First-principles data

[HSE06@PBE] InGaO3 (R3c, #161): theoretical energy gap = 3.0 eV; vs lab value: InGaO3 (β-Ga2O3 type, C2/m): band gap 3.3 eV (approximate)
[PBE+U] MgNi2O3 (Immm, #71): cell parameter a = 2.990 Å, b lattice parameter = 4.221 Å, c lattice constant = 8.931 Å
[DFT (PBEsol)] Sn3GeO8 (C2/m, #12), uniaxially strained by -1.6% along [010]: orientationally averaged effective hole mass (harmonic average) = 1.435 m_e, energy relative to the unstrained structure = 3.113 meV atom⁻¹, uniaxial stress (tension positive) = -5.316 GPa
[rev-vdW-DF2] ScGe2SbTe5 (P3m1, #156), uniaxially strained by -0.8% along [1-100]: energy relative to the unstrained structure = 0.383 meV atom⁻¹, uniaxial stress (tension positive) = -0.508 GPa
[HSE06@PBE] Rb2AgAsO4 (P2_1/m, #11): theoretical energy gap = 3.2 eV
[DFT (r2SCAN)] CsLaSb2O7 (P4/mmm, #123): average volume per atom = 16 Å^3/atom
[MACE-MPA-0 (machine-learned potential)] CuZn2O3 (P6_3mc, #186): GH = 28.25 GPa, isotropic Young's modulus in the Voigt–Reuss–Hill (VRH) scheme = 78.89 GPa, elastic stiffness c11 = 172.9 GPa, elastic stiffness c12 = 118.4 GPa, elastic stiffness c13 = 95.32 GPa, elastic stiffness c33 = 176.5 GPa
[PET-MAD-S 1.6 (machine-learned potential)] ScY6Li (P-6m2, #187): heat of formation = 0.1 eV per atom